According to HSE06 hybrid DFT, Tl₃In₂I₅ in No. 12 has a formation energy of -0.71 eV per atom. At the r2SCAN meta-GGA level, Ti₃Co₄Ge₄ in No. 71 shows a formation energy of -0.46 eV per atom. According to PET-OMat-S (machine-learned potential), Ni₈InSn₂ in No. 71 has a formation energy of -0.09 eV per atom. At the GGA-PBEsol level, TiWCo₅RuAl₄ in No. 47 shows a formation energy of -0.46 eV per atom. According to r²SCAN+rVV10, CaRuSn in No. 129 (remark: doubtful: it includes the strain energy of another functional's geometry) has a formation energy of -0.44 eV per atom. According to r²SCAN+D3(BJ), Cu₄In₄Se₅S₃ in No. 44 (remark: doubtful: it includes the strain energy of another functional's geometry) has a formation energy of -0.59 eV per atom. According to r2SCAN meta-GGA, SrYAuSe₃ in No. 63 has a formation energy of -1.70 eV per atom. At the rev-vdW-DF2 level, BiSbS₃ in No. 12 shows a formation energy of -0.39 eV per atom. At the MACE-MPA-0 (machine-learned potential) level, CsRbK₂Lu₄P₄O₂ in No. 38 shows a formation energy of -1.47 eV per atom. At the r2SCAN meta-GGA level, Hf₄AuC₂P in No. 187 shows a formation energy of -1.04 eV per atom. At the GGA-PBEsol level, Cd₂Ta₂O₇ in No. 12 shows a formation energy of -2.23 eV per atom. According to GGA-PBEsol, Mo₂InGaO₈ in No. 44 has a formation energy of -1.85 eV per atom. At the PBEsol+D3 level, KCdFBr₂ in No. 11 (remark: doubtful: it includes the strain energy of another functional's geometry) shows a formation energy of -1.87 eV per atom. According to r²SCAN+D3(BJ), Ga₂SeS in No. 160 has a formation energy of -0.74 eV per atom. At the r²SCAN-L level, Ti₃Ir in No. 71 (remark: doubtful: it includes the strain energy of another functional's geometry) shows a formation energy of -0.58 eV per atom. At the rev-vdW-DF2 level, CsRhSe₂ in No. 164 (remark: doubtful: it includes the strain energy of another functional's geometry) shows a formation energy of -0.69 eV per atom. At the GGA-PBEsol level, ZrCoNiZn in No. 216 shows a formation energy of -0.33 eV per atom. At the vdW-DF-cx level, Zr₃N in No. 167 (remark: doubtful: it includes the strain energy of another functional's geometry) shows a formation energy of -1.13 eV per atom. At the PET-OMAD-S (machine-learned potential) level, Sc3Mo4 in I4/mmm shows a formation energy of -0.02 eV per atom. At the SevenNet-l3i5 (machine-learned potential) level, PtPdSeS₃ in No. 8 (remark: doubtful: it includes the strain energy of another functional's geometry) shows a formation energy of -0.28 eV per atom. At the HSE06+D3(BJ) level, a 2D sheet of V₃Te₂ in No. 139 (number of layers: 1) (remark: doubtful: it includes the strain energy of another functional's geometry) shows a formation energy of -0.10 eV per atom. According to GGA-PBEsol, FeCo₅Ni₁₂ in No. 65 has a formation energy of -0.02 eV per atom. According to rMS-RPBEl, NiBiO₄ in No. 109 (remark: doubtful: it includes the strain energy of another functional's geometry) has a formation energy of -0.57 eV per atom. At the PET-OMat-S (machine-learned potential) level, Ba3Si2As4 in C2/c shows a formation energy of -0.79 eV per atom.